We ran r2SCAN on the SiGe₃/a-Y₂O₃ interface (remark: a learned potential made the glass; this method failed its lab check) and found that its insulator density is 4.997 g/cm³ and its insulator's optical permittivity is 3.810. When the 4H-SiC/a-Hf₀.₈Ta₀.₂O₁.₂₈N₀.₅₅ interface is calculated with r2SCAN (remark: a learned potential made the glass), the insulator density is 9.264 g/cm³ and the insulator's optical permittivity is 5.104. We ran r2SCAN on the AlGaAs₂/a-B₀.₇Sc₀.₃O₁.₅ interface (remark: a learned potential made the glass; this method failed its lab check) and found that its insulator density is 2.281 g/cm³ and its insulator's optical permittivity is 2.576. When the 4H-SiC/a-Zn₀.₇Sc₀.₃O₁.₁₅ interface is calculated with r2SCAN (remark: a learned potential made the glass), the insulator density is 4.832 g/cm³ and the insulator's optical permittivity is 4.061. We ran r2SCAN on the GaN/a-Zn₀.₈Si₀.₂O₀.₈₇N₀.₂₂ interface (remark: a learned potential made the glass) and found that its insulator density is 4.343 g/cm³ and its insulator's optical permittivity is 3.645. When amorphous Si0.9Al0.1O1.95 on 4H-SiC is calculated with r2SCAN (remark: a learned potential made the glass), the insulator density is 2.259 g/cm³ and the insulator's optical permittivity is 2.162. When the 4H-SiC/a-Mg₂Ta₂O₇ interface is calculated with r2SCAN (remark: a learned potential made the glass), the insulator density is 5.993 g/cm³ and the insulator's optical permittivity is 3.487. We ran r2SCAN on the Si/a-Y₀.₈Zr₀.₂O₁.₆ interface (remark: a learned potential made the glass; this method failed its lab check) and found that its insulator density is 5.006 g/cm³ and its insulator's optical permittivity is 3.880. When the GaN/a-Al₂Hf₂O₇ interface is calculated with r2SCAN (remark: a learned potential made the glass), the insulator density is 6.537 g/cm³ and the insulator's optical permittivity is 3.517. When amorphous Mg0.6La0.4O1.2 on monolayer MoSe2 is calculated with r2SCAN (remark: a learned potential made the glass; this method failed its lab check), the insulator density is 4.620 g/cm³ and the insulator's optical permittivity is 3.540. We ran r2SCAN on amorphous Hf0.8Si0.2O2 on Si3Ge (remark: a learned potential made the glass; this method failed its lab check) and found that its insulator density is 7.285 g/cm³ and its insulator's optical permittivity is 3.510. We ran r2SCAN on the 4H-SiC/a-Si₀.₈Al₀.₂N₁.₂₇ interface (remark: a learned potential made the glass) and found that its insulator density is 2.763 g/cm³ and its insulator's optical permittivity is 3.829. We ran r2SCAN on amorphous Ca2La2O5 on GaN (remark: a learned potential made the glass) and found that its insulator density is 4.470 g/cm³ and its insulator's optical permittivity is 3.623. When the Si₃Ge/a-Sn₀.₈Al₀.₂O₁.₉ interface is calculated with r2SCAN (remark: a learned potential made the glass; this method failed its lab check), the insulator density is 5.718 g/cm³ and the insulator's optical permittivity is 3.851. When the Si/a-SiO₁.₄₅N₀.₃₆ interface is calculated with r2SCAN (remark: a learned potential made the glass; this method failed its lab check), the insulator density is 2.407 g/cm³ and the insulator's optical permittivity is 2.474. When the 1L MoS₂/a-Hf₀.₈Ti₀.₂O₂ interface is calculated with r2SCAN (remark: a learned potential made the glass; this method failed its lab check), the insulator density is 7.805 g/cm³ and the insulator's optical permittivity is 4.188. When amorphous HfZnO3 on GaN is calculated with r2SCAN (remark: a learned potential made the glass), the insulator density is 7.639 g/cm³ and the insulator's optical permittivity is 3.989. When the GaN/a-Mg₀.₆Al₀.₄O₁.₂ interface is calculated with r2SCAN (remark: a learned potential made the glass), the insulator density is 2.823 g/cm³ and the insulator's optical permittivity is 2.707. When amorphous Nb0.7Ti0.3O2.35 on 4H-SiC is calculated with r2SCAN (remark: a learned potential made the glass), the insulator density is 3.106 g/cm³ and the insulator's optical permittivity is 3.547. When amorphous Hf0.9Mg0.1O1.63N0.18 on 4H-SiC is calculated with r2SCAN (remark: a learned potential made the glass), the insulator density is 8.626 g/cm³ and the insulator's optical permittivity is 4.229. We ran r2SCAN on the 4H-SiC/a-Ga₀.₈Hf₀.₂O₁.₆ interface (remark: a learned potential made the glass) and found that its insulator density is 5.862 g/cm³ and its insulator's optical permittivity is 3.481. When amorphous Er2Ti2O7 on GaN is calculated with r2SCAN (remark: a learned potential made the glass), the insulator density is 6.251 g/cm³ and the insulator's optical permittivity is 4.247. When the GaN/a-Mg₀.₆Nb₀.₄O₁.₆ interface is calculated with r2SCAN (remark: a learned potential made the glass), the insulator density is 3.786 g/cm³ and the insulator's optical permittivity is 3.483. When amorphous Si0.8P0.2O2.1 on GaN is calculated with r2SCAN (remark: a learned potential made the glass), the insulator density is 2.182 g/cm³ and the insulator's optical permittivity is 2.102. When the InGaAs₂/a-MgO interface is calculated with r2SCAN (remark: a learned potential made the glass; this method failed its lab check), the insulator density is 2.906 g/cm³ and the insulator's optical permittivity is 2.899. When the 4H-SiC/a-Sm₀.₉Si₀.₁O₁.₅₅ interface is calculated with r2SCAN (remark: a learned potential made the glass), the insulator density is 6.639 g/cm³ and the insulator's optical permittivity is 3.790. We ran r2SCAN on the GaN/a-Ho₀.₇Ta₀.₃O₁.₈ interface (remark: a learned potential made the glass) and found that its insulator density is 8.440 g/cm³ and its insulator's optical permittivity is 3.940. When amorphous Hf2La2O7 on Si3Ge is calculated with r2SCAN (remark: a learned potential made the glass; this method failed its lab check), the insulator density is 7.391 g/cm³ and the insulator's optical permittivity is 4.081. We ran r2SCAN on amorphous Si0.9Sn0.1O2 on monolayer MoSe2 (remark: a learned potential made the glass; this method failed its lab check) and found that its insulator density is 2.541 g/cm³ and its insulator's optical permittivity is 2.222. When amorphous Al2Sn2O7 on AlGaAs2 is calculated with r2SCAN (remark: a learned potential made the glass; this method failed its lab check), the insulator density is 4.814 g/cm³ and the insulator's optical permittivity is 3.376. We ran r2SCAN on the GaN/a-Zr₀.₈Be₀.₂O₁.₈ interface (remark: a learned potential made the glass) and found that its insulator density is 5.064 g/cm³ and its insulator's optical permittivity is 4.366. When the GaN/a-Ga₀.₉Si₀.₁O₁.₅₅ interface is calculated with r2SCAN (remark: a learned potential made the glass), the insulator density is 4.501 g/cm³ and the insulator's optical permittivity is 3.117.